First-principles data

## Tl2CO3 (space group C2/m)
HSE results
clamped-ion dielectric permittivity ε(∞): 3.42
min. optical phonon freq. (Γ point): 31 cm-1
maximum zone-center phonon frequency with LO-TO splitting: 1514 cm-1

## YNiSi3 (space group Cmmm)
r2SCAN+rVV10 results
mass density: 4.77 g/cc
formation energy ΔEcp relative to the most competing phases: -16 meV atom⁻¹
atomization energy per atom: 5.47 eV/atom
N(EF): 0.24 per eV per atom

## SrC4O4 (space group I-4m2)
r²SCAN results
r2SCAN-calculated ε_inf: 2.91

## Sr3Zn3As4 (space group I-43d)
r2SCAN+rVV10 results
formation energy per atom: -0.8 eV/atom